Computed values

Crystal & Functional & Remark & Result \\
\hline
La$_3$Cu on amorphous HfO$_2$ & r²SCAN & a learned potential made the glass & work function Φ of the detached electrode 2.72 eV \\
OsRu on amorphous Al$_2$O$_3$ & r²SCAN & a learned potential made the glass & work function Φ of the detached electrode 4.60 eV; work of adhesion W$_{ad}$ for rigid separation 1.72 J/m^2 \\